r2SCAN+U gives YCrO<sub>3</sub> (C2/c, no. 15) an effective mass of electrons in the [10−1] direction of 0.66 m₀, an electron effective mass m<sub>e</sub>* along the b direction of 1.9 m₀ and an effective mass of electrons in the [101] direction of 1.9 m₀.